Task: estimate the DFT-PBEsol result for Sb substituting for Te (site 4 of 6) in Cd6HgSeTe6 (R3m) (1 in 18).
Answer: substitution energy 1.1 eV

Q: What does DFT-HSE06 give for Cl substituting for Se in Zn7S4Se3 (R3) (1 in 6)?
A: The substitution energy is 1.8 eV.

Q: What does DFT (LDA) give for a Si<sub>Ge</sub> center in Sc<sub>4</sub>Ge<sub>3</sub> (I-43d) (1 in 12)?
A: The substitution energy is 0.3 eV.

Task: estimate the r2SCAN+rVV10 result for an Ag<sub>Ni</sub> center (4-fold site) in Ca<sub>2</sub>Ni<sub>3</sub>GaSi<sub>4</sub> (C222) (1 in 9).
Answer: substitution energy 0.6 eV

Task: estimate the PET-OMat-S (machine-learned potential) result for a S<sub>Se</sub> center (3-fold site) in a sheet of Bi<sub>2</sub>Sb<sub>2</sub>Se<sub>3</sub>Te<sub>3</sub> (1 in 6).
Answer: substitution energy 0.2 eV

Task: estimate the DFT-r2SCAN result for a W<sub>Ir</sub> center in B2 IrAl (Pm-3m) (1 in 16) (remark: doubtful: a missing or small moment may come from starting with too little spin, or none).
Answer: substitution energy 2.6 eV

Task: estimate the BEEF-vdW result for Ni substituting for Pt in RuPt (C2/m) (1 in 18) (remark: doubtful: it includes the strain energy of another functional's geometry).
Answer: substitution energy 0.1 eV

Q: What does DFT-PBEsol give for Mg substituting for Cd in CdHg2STe2 (Cm) (1 in 6)?
A: The substitution energy is -1.2 eV.

Q: What does rVV10 give for a Lu<sub>Ta</sub> center (site 2 of 2) in 4H(b)-tantalum(IV) selenide (1 in 12)?
A: The substitution energy is -0.9 eV.

Q: What does PET-OMat-S (machine-learned potential) give for a Cd<sub>Tl</sub> center (12-fold site) in AgTl<sub>3</sub>Te<sub>2</sub> (P2<sub>1</sub>/c) (1 in 12)?
A: The substitution energy is 0.6 eV.

Q: What does PBEsol+D3(BJ) give for Te substituting for S (5-fold site) in Na2GeS3 (P21/c) (1 in 12) (remark: doubtful: it includes the strain energy of another functional's geometry)?
A: The substitution energy is 1.2 eV.

Q: What does DFT-PBEsol give for a Cu<sub>Ni</sub> center in WCoNi<sub>2</sub> (I4/mmm) (1 in 18)?
A: The substitution energy is 0.6 eV.